DFT results

## tetragonal Ba2HfTiN4 in P4mm, #99
r2SCAN results
per-atom electron population of the occupied Ba(5p) states: 5.9
barycentre of the filled part of the Ba 5p band referenced to the valence band edge E_v: -12.24 eV
per-atom electron population of the occupied Hf(5d) states: 2.2
barycentre of the filled part of the Hf 5d band referenced to the valence band edge E_v: -2.76 eV
per-atom electron population of the occupied Ti(3d) states: 2.3
barycentre of the filled part of the Ti 3d band referenced to the valence band edge E_v: -2.56 eV

## tetragonal ScCo2Ni4 in I4/mmm, #139
r2SCAN results
per-atom electron population of the occupied Sc(3d) states: 2.0
Sc 3d-band center vs. E_F (occupied states): -2.64 eV
per-atom electron population of the occupied Co(3d) states: 7.7
Co 3d-band center vs. E_F (occupied states): -3.08 eV
per-atom electron population of the occupied Ni(3d) states: 8.9
Ni 3d-band center vs. E_F (occupied states): -2.15 eV

## trigonal K3LiMn2Cl9 in P-3m1, #164
r2SCAN+U results
per-atom electron population of the occupied K(3p) states: 6.0
K 3p-band center vs. E_F (occupied states): -12.52 eV
per-atom electron population of the occupied Mn(3d) states: 5.1
Mn 3d-band center vs. E_F (occupied states): -3.72 eV
per-atom electron population of the occupied Cl(3p) states: 5.7
Cl 3p-band center vs. E_F (occupied states): -2.36 eV

## tetragonal BaAl2Sn2 in P4/nmm, #129
r2SCAN results
per-atom electron population of the occupied Sn(5p) states: 3.0
Sn 5p-band center vs. E_F (occupied states): -3.13 eV

## YPd4In2Al in R-3m
r2SCAN results
per-atom electron population of the occupied Y(4d) states: 2.0
Y 4d-band center vs. E_F (occupied states): -2.90 eV
per-atom electron population of the occupied Pd(4d) states: 9.3
Pd 4d-band center vs. E_F (occupied states): -3.48 eV
per-atom electron population of the occupied In(5s) states: 1.1
In 5s-band center vs. E_F (occupied states): -6.41 eV

## K3CaCe2O6 in C2/m
r2SCAN+U results
per-atom electron population of the occupied O(2p) states: 5.0
O 2p-band center vs. E_F (occupied states): -3.48 eV

## hexagonal Zr3Pd2CuZn3 in P-62m, #189
r2SCAN results
per-atom electron population of the occupied Zn(3d) states: 9.9
Zn 3d-band center vs. E_F (occupied states): -7.22 eV

## Co(VO)2(PO4)2 in P21/c
r2SCAN+U results
per-atom electron population of the occupied O(2p) states: 5.0
barycentre of the filled part of the O 2p band referenced to the valence band edge E_v: -4.14 eV